Simulation summary

| Formula | Case | Method | Remark | Result |
|---|---|---|---|---|
| the reaction cyclo[CCHCHCHCHCHCHCH]* → CHCHCHCHCCHCHCH* on Al-terminated θ-CuAl2(001) | - | r2SCAN+rVV10//rev-vdW-DF2 | not checked against measurements | energy change of the surface reaction, each species adsorbed on its own -0.56 eV |
| reaction CCN* → CN* + C* on the Si-terminated tetragonal WSi2(112) surface | - | rev-vdW-DF2 | not checked against measurements; the surface itself rearranges | energy change of the surface reaction, each species adsorbed on its own 0.89 eV |
| reaction RuO(tmm)* → Ru(tmm)* + O* on Ru(0001) | tmm: trimethylenemethane | r2SCAN+rVV10//rev-vdW-DF2 | this method puts whole depositions too far uphill | energy change of the surface reaction, each species adsorbed on its own -0.25 eV |
| bare α-Al2O3(0001) | etch step F2(g) → F (on 1 Al) + F (on 1 O) (F2 breaking its F-F bond), 1.37 nm² cell | RPBE//r2SCAN+rVV10 | not checked against measurements | reaction energy from separated reactants to product -2.69 eV |
| SiClI2* → SiI2* + Cl* on the Si-terminated NbSi2(10-12) surface | - | optB88-vdW//rev-vdW-DF2 | not checked against measurements; the surface itself rearranges | energy change of the surface reaction, each species adsorbed on its own -0.30 eV |
| monoclinic ZrO2(-111), hydroxylated (4.5 bridging OH per nm²) | reaction O-H* + Ru(PhEt)(Et-chd) → O-Ru(PhEt)(Et-chd·H)* (Ru(PhEt)(Et-chd) = (1-ethyl-1,4-cyclohexadiene)(ethylbenzene)ruthenium), in-plane cell area 1.33 nm² | optB88-vdW//r2SCAN+rVV10 | not checked against measurements | reaction energy from the separated reactants to the adsorbed products -0.48 eV |
| SiOCH, modeled as methylated amorphous SiO2 with 2.8 Si-CH3 and 1.4 OH per nm² | reaction O-H* + AlMe2(OiPr) → O-AlMe(OiPr)* + CH4 (AlMe2(OiPr) = isopropoxodimethylaluminium), in-plane cell area 1.45 nm² | HSE06-D3(BJ)//r2SCAN+rVV10 | not checked against measurements; one patch of a glass that a learned potential made; the slab may have a lower form | reaction energy from the separated reactants to the adsorbed products -2.50 eV; overall reaction energy, separated reactants to separated products -2.29 eV; product desorption energy 0.20 eV |
| Si2Cl6(ads) → 2 SiCl3(ads) on Mo3Si(110) with Si termination | - | RPBE//rev-vdW-DF2 | not checked against measurements | energy change of the surface reaction, each species adsorbed on its own -2.04 eV |
| cleavage of surface-bound acetylacetonate into adsorbed CH3C(O)CC(CH3)O and one hydrogen adatom on the (211) face of Ir | acac: acetylacetonate | optB88-vdW//rev-vdW-DF2 | not checked against measurements | energy change of the surface reaction, each species adsorbed on its own -0.37 eV |
| Si(100)-(2×1) slab fully H-capped at the dimers, one H per dimer atom | etch step (*Ge)2(*GeH)SiH + H2O2(g) → (*Ge)2SiH(OH) + *GeH(OH) (H2O2 breaking the Si-Ge dimer bond; Ge in place of three of the site's Si neighbours), 1.18 nm² slab cell | r2SCAN+rVV10 | not checked against measurements | reaction energy from the separated reactants to the product -4.64 eV |
| the reaction CH3C(CH3)NCCH2* → CH3C(CH3)NC* + CH2* on Ni/Si-terminated NiSi(111) | - | r2SCAN+rVV10//rev-vdW-DF2 | not checked against measurements | energy change of the surface reaction, each species adsorbed on its own -0.32 eV |
| Cl-covered Si0.5Ge0.5(100) surface (2×1, 1 Cl on each dimer atom) | etch step (*Ge)SiCl3 + *Ge-Cl → *Ge-*Ge + SiCl4(g), where the two that stay were already bonded before the step (SiCl4 leaving, with a neighbour's Cl; once the site has reacted with 2 HCl), Si site with initial Si-Cl bond lengths of 2.03, 2.03 and 2.04 Å and Si-Ge of 2.43 Å, cleavage of the 2.43 Å bond, 1.22 nm² surface cell | RPBE//r2SCAN+rVV10 | not checked against measurements; includes the strain of a crowded layer; may include the relief of strain in an etched pit; one random arrangement of the alloy | reaction energy (to the adsorbed products, before desorption) -0.88 eV |
| 4H-SiC(0001), with one H on each top Si atom | reaction Si-H* + HfCl4 → Si-HfCl3* + HCl, 0.98 nm² cell | optB88-vdW//r2SCAN+rVV10 | not checked against measurements; on the hexagonally stacked one of this polytype's two terraces | reaction energy from the separated reactants to the adsorbed products 1.83 eV; overall reaction energy, separated reactants to separated products 2.08 eV; product desorption energy 0.24 eV |
| a-SiOCN containing 11 at.% H (Si40O40N18C10H14 cell) | reaction Si-O + HF → Si-F + H-O of one molecule with one Si-O bond, for a single site chosen for its low-energy product, bond length 1.64 Å, the Si under attack bound to 3 O and 1 C and the departing O to 2 Si at 144° to that bond | r2SCAN on r2SCAN+rVV10 geometries | the same calculation in r2SCAN+rVV10 missed its lab check on reaction energies; the glass is a bond-switching model | E(product) − E(empty glass) − E(free molecule) -1.29 eV |
| the reaction W(OH)Cl4* + H* → WCl4* + H2O* on W(110) | - | r2SCAN+rVV10//rev-vdW-DF2 | this method puts whole depositions too far uphill | energy change of the surface reaction, each species adsorbed on its own 0.89 eV |
| reaction Ti(CH3)Cl3* + H* → Ti(CH3)Cl2* + HCl* on Al-terminated γ-TiAl(110) | - | r2SCAN+rVV10//rev-vdW-DF2 | this method puts whole depositions too far uphill; the energy of spin polarization is rev-vdW-DF2's; the slab's lower magnetic state isn't used | energy change of the surface reaction, each species adsorbed on its own 2.32 eV |
| amorphous HfO2 with 6.7 OH per nm² | reaction Hf(NMe2)4 → HfC8H24N4(H)* (in which the surface's O-H bond parts, with what it took from the surface in brackets; Hf(NMe2)4 = tetrakis(dimethylamido)hafnium) at a full inhibitor layer of 1,2,4-triazole (bound by triazole + OH* → C2H2N3* + H2O; 4.2 per nm²), less one molecule per cell,, 1.19 nm² cell | rev-vdW-DF2//r2SCAN+rVV10 | not checked against measurements; one patch of a glass that a learned potential made; other bonds change too | reaction energy from the separated reactants to the adsorbed products -1.86 eV |
| amorphous Si3N4 with 4.3 NH2 and 4.3 NH per nm² | reaction [C5H7O2]* + Ru(chd)(CO)3 → [C5H7O2]Ru(chd)(CO)2* + CO (Ru(chd)(CO)3 = tricarbonyl(1,3-cyclohexadiene)ruthenium) at a full inhibitor layer of acetylacetone (enol) (bound by Hacac + NH2* → C5H7O2* + NH3; 3.4 per nm²), 1.16 nm² cell | ωB97M-V//r2SCAN+rVV10 | not checked against measurements; its edge-sharing tetrahedra may be unusually reactive; one patch of a glass that a learned potential made; the slab has a lower form | reaction energy from the separated reactants to the adsorbed products 0.45 eV; overall reaction energy, separated reactants to separated products 0.62 eV |
| detachment of CO from surface-bound Mo(CO), with both CO and Mo staying adsorbed, on Mo(111) | - | optB88-vdW//rev-vdW-DF2 | this method puts whole depositions too far uphill | energy change of the surface reaction, each species adsorbed on its own -0.23 eV |
| amorphous TiO2 with 4.1 OH per nm² | reaction O-H* + Hf(NMe2)4 → O-Hf(NMe2)3* + HNMe2 (Hf(NMe2)4 = tetrakis(dimethylamido)hafnium) at a full inhibitor layer of trimethoxy(propyl)silane (bound by Si(nPr)(OMe)3 + H* → SiC5H13O2* + CH4O; 2.0 per nm²), less one molecule per cell,, 1.46 nm² cell | r2SCAN+rVV10 | not checked against measurements; one patch of a glass that a learned potential made | reaction energy from the separated reactants to the adsorbed products -2.16 eV; overall reaction energy, separated reactants to separated products -1.72 eV |
| elementary step CHCO* + * → CH* + CO* on Rh(111) | - | optB88-vdW//rev-vdW-DF2 | not checked against measurements | energy change of the surface reaction, each species adsorbed on its own -1.13 eV |
| reaction SiCl2SiCl3* → SiCl3* + SiCl2* on Si-terminated tetragonal MoSi2(112) precovered with 7.3 N per nm² | slab cell with a surface area of 1.24 nm² | r2SCAN+rVV10//rev-vdW-DF2 | not checked against measurements; the surface itself rearranges; the layer rearranges into a lower form than its reference; the layer has a lower arrangement that the search missed; may include a further rebuilding of the surface | energy change of the surface reaction, each species adsorbed on its own 0.04 eV |
| CH3N(CH3)CHO* → CH3N(CH)CH3* + O* on Cu(111) | - | optB88-vdW//rev-vdW-DF2 | not checked against measurements | energy change of the surface reaction, each species adsorbed on its own 1.39 eV |
| mixed-dimer (2×4) reconstruction of otherwise bare GaP(001) | reaction CH3* + H* → CH4(g) (recombinative desorption) at the two atoms of one dimer (Ga-CH3 and P-H), in-plane supercell area 2.36 nm² | rev-vdW-DF2//r2SCAN+rVV10 | not checked against measurements; the surface rearranged as it relaxed | reaction energy to the separated products 0.06 eV; reaction energy, final state = products on the surface before desorption -0.04 eV; E_des of the gaseous product 0.10 eV |
| Cu2O(100) with bridging OH at an areal density of 5.6/nm², standing in for copper's native oxide | reaction HfCp(NMe2)3 → Hf(C5H5)(NMe2)2* + NMe2* (with further changes of bonds; HfCp(NMe2)3 = (cyclopentadienyl)tris(dimethylamido)hafnium), in-plane cell area 1.43 nm² | rev-vdW-DF2//r2SCAN+rVV10 | not checked against measurements; other bonds change too | reaction energy from the separated reactants to the adsorbed products -1.70 eV |
| Ge(001)-(2×1), bare except at the reaction site | reaction GeH3* → GeH2* + H* (decomposition of an adsorbed fragment; the group's H moves to a surface Ge atom that is bonded to its site, and its Ge atom bonds to a surface Ge atom that is bonded to its site) at neighbouring atoms of two dimers in one row (Ge-GeH3 and Ge-H), in-plane supercell area 2.56 nm² | r2SCAN+rVV10 | not checked against measurements | reaction energy into the product at the optimal site identified -0.38 eV |
| CH3CH2I* → C2H5* + I* on Ni(111) | - | RPBE//rev-vdW-DF2 | not checked against measurements | energy change of the surface reaction, each species adsorbed on its own -0.80 eV |
| the reaction MoNF3* → MoF3* + N* on Mo/N-terminated β-Mo2N(001) | - | optB88-vdW//rev-vdW-DF2 | this method puts whole depositions too far uphill | energy change of the surface reaction, each species adsorbed on its own 0.55 eV |
| CH2NC* → CH2* + CN* step on Si-terminated RhSi(011), MnP prototype, with b < a < c | - | r2SCAN+rVV10//rev-vdW-DF2 | not checked against measurements | energy change of the surface reaction, each species adsorbed on its own 0.07 eV |
| CHNH* → CH* + NH* on Al/Ni-terminated NiAl(110) | - | r2SCAN+rVV10//rev-vdW-DF2 | not checked against measurements | energy change of the surface reaction, each species adsorbed on its own -0.37 eV |
| the reaction AlH(CH3)Cl* → AlH(CH3)* + Cl* on Al-terminated RuAl(100) | - | RPBE//rev-vdW-DF2 | this method puts whole depositions too far uphill | energy change of the surface reaction, each species adsorbed on its own 0.43 eV |
| Ta(NH2)I2* decomposition to TaI2* and NH2* over the N-terminated (10-11) facet of epsilon-TaN | - | rev-vdW-DF2 | this method puts whole depositions too far uphill | energy change of the surface reaction, each species adsorbed on its own -0.45 eV |